Computed values

rhombohedral LaAlO3 (R-3c), at 9 GPa / GGA-PBE (remark: doubtful: it includes the strain energy of another functional's geometry) / enthalpy relative to the Pm-3m structure: -1.53 meV/atom